WBaC<sub>2</sub> (Pnma) / r²SCAN / computed band gap: 0.0 eV
PtPbS (P2<sub>1</sub>3) / HSE06 / computed band gap: 0.4 eV
Cd<sub>2</sub>BaSb<sub>2</sub> (P6<sub>3</sub>/mmc) / r²SCAN / mean free path above which phonons carry half of the heat at 300 K (Boltzmann transport, r²SCAN): 45.5 nm / Γ<sub>4ph</sub>/Γ<sub>total</sub> of heat-carrying phonons at 300 K (r2SCAN, BTE): 10.4 %
GeSb<sub>3</sub>Se<sub>6</sub> (R3) / vdW-DF3-opt2 / V/N: 28 Å³/atom
Sn3SeS2 (Pnma), (013) surface / r2SCAN+rVV10 / surface energy per unit area: 0.4 J/m²
BiMn<sub>2</sub>Sr<sub>2</sub>SbH<sub>2</sub> (P4mm) / HSE06 / net spin moment: 0.0 μB/atom
Be<sub>2</sub>Si<sub>2</sub>As<sub>3</sub>P (C2) / AMSET without the carriers' screening of phonons (r2SCAN's bands fitted to HSE06's, with spin-orbit coupling) / hole mobility at 600 K (AMSET): 173 cm² V⁻¹ s⁻¹ / p-type Seebeck coefficient S (10¹⁹ cm⁻³, 600 K, AMSET): 389 μV/K / AMSET hole mobility along the second-best axis at 600 K: 168 cm² V⁻¹ s⁻¹ / Fröhlich scattering rate for holes in the pristine material at 600 K: 18.1 per ps / ratio of POP to total scattering rate for holes in the pristine crystal at T = 600 K: 80 % / p-type conductivity at p = 10¹⁹ cm⁻³ and 600 K (AMSET): 128 S/cm
Sc2PbB (P63/mmc) / PBEsol / net spin moment: 0.0 μB/atom
NiS (Fm-3m), (331) surface, no spin / r²SCAN / work function Φ: 4.9 eV
In<sub>7</sub>Se<sub>2</sub>S<sub>7</sub> (C2/m) / r2SCAN+rVV10 / density ρ: 5.40 g/cm^3 / cohesive energy of the solid: 3.52 eV/atom / density of states at the Fermi level: 0.214 per eV per atom
Ge<sub>2</sub>Te<sub>3</sub> (P-31m) / r²SCAN / V/N: 31 Å³/atom
CuFeSe2 (P-4m2), temperature: 300 / r²SCAN / four-phonon contribution to the total scattering rate of heat-carrying phonons at 300 K (r2SCAN): 24 % / mean free path above which phonons carry half of the heat at 300 K (Boltzmann transport, r²SCAN): 214.7 nm
HgS (Pnma), temperature: 600, bands: hse06, carriers: electrons, doping: 19 / AMSET without the carriers' screening of phonons (r2SCAN's bands fitted to HSE06's, with spin-orbit coupling) / n-type Seebeck coefficient S (10¹⁹ cm⁻³, 600 K, AMSET): -442 μV/K / (S²σ)_max (n-type, T = 600 K, AMSET): 13.3 μW/(cm K²) / AMSET power factor at 600 K and optimal electron doping along the most favourable axis: 22.1 μW/(cm K²) / AMSET peak σS² along the most favourable axis divided by σS² along the least favourable axis at equal n-type doping and 600 K: 8.6 / maximum n-type thermoelectric figure of merit at 600 K for an assumed κ<sub>L</sub>: 0.55
LuC (Fm-3m) / r²SCAN / density ρ: 10.59 g/cm^3 / cohesive energy of the solid: 6.18 eV/atom / density of states at the Fermi level: 0.66 per eV per atom
YZr2N3 (P-3m1), (01-18) surface / r²SCAN / work function Φ: 2.0 eV
K<sub>8</sub>CsBr (P4/nmm) / optB86b-vdW / density ρ: 1.32 g/cm^3 / energy above the lowest-energy combination of other phases: 17 meV per atom / density of states at the Fermi level: 0.64 per eV per atom
PtAl2Te4 (I4/m), temperature: 300, mass of: Al, mass: 69.7 / Boltzmann equation in r2SCAN+rVV10, with Al's mass set to 69.7 (remark: relaxed again to a volume 9% larger than its try's) / share of κ<sub>lat</sub> due to interband phonon tunnelling at 300 K (r2SCAN, Boltzmann equation, mass substitution on one element): 0.55 % / four-phonon contribution to the total scattering rate of heat-carrying phonons at 300 K with one element's mass modified (BTE, r2SCAN): 5.3 % / mean free path above which phonons carry half of the heat at 300 K (Boltzmann transport equation, r²SCAN, altered mass for one element): 83.1 nm / BTE-calculated LTC along the a axis at 300 K using r2SCAN with one element assigned a different mass: 6.53 W/(m K) / b-direction κ<sub>ph</sub> at 300 K from the Peierls–Boltzmann equation at the r²SCAN level, with one element assigned a different atomic mass: 6.53 W/(m K) / phonon thermal conductivity in the c direction at 300 K from the BTE with r2SCAN force constants and one element assigned a different mass: 6.20 W/(m K)
Be2GeSiN4 (C2221) / r²SCAN / density ρ: 3.98 g/cm^3 / energy above the lowest-energy combination of other phases: 40 meV per atom / cohesive energy of the solid: 5.45 eV/atom
Al<sub>3</sub>GaB<sub>4</sub> (R-3m) / r²SCAN / density ρ: 3.84 g/cm^3 / cohesive energy of the solid: 4.78 eV/atom / density of states at the Fermi level: 0.17 per eV per atom
RuTe<sub>2</sub> (Pa-3), temperature: 600 / a constant relaxation time in r2SCAN with spin-orbit coupling / intrinsic (undoped) thermoelectric power at 600 K: -157 μV/K
cubic antiperovskite AuK<sub>3</sub>O, temperature: 900, bands: hse06, carriers: holes, doping: 19 / strained cells' stresses (r2SCAN) / longitudinal elastic constant c<sub>l</sub> (input to AMSET): 39 GPa
TiO(11-22) (P-62m) / PBEsol / surface energy per unit area: 1.8 J/m²
AuCuO<sub>2</sub> (P2<sub>1</sub>/c), temperature: 600, bands: hse06, carriers: holes, doping: 19 / AMSET without the carriers' screening of phonons (r2SCAN's bands fitted to HSE06's, with spin-orbit coupling) / hole mobility at 600 K (AMSET): 2 cm² V⁻¹ s⁻¹ / AMSET hole mobility along the second-best axis at 600 K: 2 cm² V⁻¹ s⁻¹ / ratio of POP to total scattering rate for holes in the pristine crystal at T = 600 K: 59 % / Fröhlich scattering rate for holes in the pristine material at 600 K: 163.6 per ps / hole drift mobility μ computed using AMSET at a carrier density of 10¹⁹ cm⁻³ and 600 K: 2 cm² V⁻¹ s⁻¹ / p-type conductivity at p = 10¹⁹ cm⁻³ and 600 K (AMSET): 3 S/cm
Be<sub>2</sub>SiS<sub>4</sub> (I-4) / r²SCAN / density ρ: 2.44 g/cm^3 / energy above the lowest-energy combination of other phases: 56 meV per atom / cohesive energy of the solid: 4.41 eV/atom
GaSbTe (Pnma), temperature: 900, bands: hse06, carriers: holes, doping: 19 / AMSET without the carriers' screening of phonons (r2SCAN's bands fitted to HSE06's, with spin-orbit coupling) / hole mobility at 900 K (AMSET): 19 cm² V⁻¹ s⁻¹ / AMSET hole mobility along the second-best axis at 900 K: 19 cm² V⁻¹ s⁻¹ / ratio of POP to total scattering rate for holes in the pristine crystal at T = 900 K: 69 % / Fröhlich scattering rate for holes in the pristine material at 900 K: 74.5 per ps / hole drift mobility μ computed using AMSET at a carrier density of 10¹⁹ cm⁻³ and 900 K: 13 cm² V⁻¹ s⁻¹ / p-type conductivity at p = 10¹⁹ cm⁻³ and 900 K (AMSET): 20 S/cm
HfRaSe<sub>3</sub> (P6<sub>3</sub>/mmc) / r2SCAN+rVV10 / V/N: 29 Å³/atom
Cd<sub>3</sub>Te<sub>2</sub>S(10-10) (P31m) / r²SCAN / surface energy per unit area: 0.2 J/m²
Ca<sub>3</sub>SrBa<sub>3</sub> (R3) / r²SCAN / v<sub>F</sub> (rms): 1.26 10⁵ m/s / plasma frequency along the a axis: 0.77 eV / plasma energy along the b direction: 0.77 eV / plasma energy along the c direction: 0.73 eV
Zn<sub>5</sub>Cu<sub>9</sub>(01-15) (R-3m) / r²SCAN / surface energy per unit area: 1.4 J/m²
BeAl2SiAs4 (I-42m) / r²SCAN / density ρ: 3.88 g/cm^3 / energy above the lowest-energy combination of other phases: 27 meV per atom
BiBaO<sub>2</sub>Br (Pnma), gap: HSE06, wavelength: 193, period: 100, width: 30, height: 150 / r2SCAN+rVV10 with the gap of HSE06, with independent particles / index of refraction of the film at 193 nm: 2.42 / film extinction coefficient at 193 nm: 1.24
Ag3Pb2Si3P6 (I-43m) / Meep, on r2SCAN with the gap of HSE06 / polarization extinction ratio (PER) of the wire grid at 365 nm: 53.7 dB / wire-grid polarizer transmittance at 365 nm: 59 %